Calculated properties

Within HSE06 (partly with r2SCAN force constants) + T-matrix and Boltzmann transport, interstitial Li in 4H-SiC (P63mc) (4H polytype, charge +1, no free-carrier scattering, 1e20 defects/cm³, averaged over directions) (remark: the same calculation in r2SCAN missed its lab check on dopants that give free carriers; the defect's scattering is probably a little low) is found to have a lattice thermal conductivity at 300 K with a boundary scattering length of 20 nm of 29.3 W/(m·K), a lattice thermal conductivity at 300 K with a boundary scattering length of 100 nm of 77.9 W/(m·K) and a lattice thermal conductivity at 300 K with a boundary scattering length of 1000 nm of 191 W/(m·K).